DFT results

Formula, Method, Smallest bond length between Si of the adsorbate and Pt of the surface [Å], C-H bond length of the adsorbed species [Å], C-Si bond length of the adsorbed species [Å], Si-H bond length of the adsorbed species [Å]
SiH₂CH₃* on Pt(111), rev-vdW-DF2, 2.35, 1.10, 1.88, 1.50